Calculated properties

formula & symmetry & method & result \\
\hline
HfIrGa & Pnma & r²SCAN & resistivity times mean free path along worst axis 26.1 ×10⁻¹⁶ Ω m² \\
Ag$_2$CrH$_2$F$_8$ & C2/m & r²SCAN+U & resistivity times mean free path along worst axis 124 ×10⁻¹⁶ Ω m²; spin polarisation of current 100 % \\
Zr$_4$GeTe$_4$ & C2/m & r²SCAN+rVV10 & resistivity times mean free path along worst axis 105 ×10⁻¹⁶ Ω m² \\
CaMg$_{14}$Sn & Amm2 & r²SCAN & resistivity times mean free path along worst axis 19.4 ×10⁻¹⁶ Ω m² \\